First-principles data

HSE06 predicts that a phosphorus-on-tellurium substitution in Y₄C₂Te (P2₁/m) (site fraction 1/4) has a density of states N(E) averaged over approximately EF ± 0.4 eV of 0.394 states/eV per atom.
GGA-PBEsol gives Sb₅Se₈ (F-43m) a density of states N(E) averaged over approximately EF ± 0.4 eV of 0.251 states/eV per atom.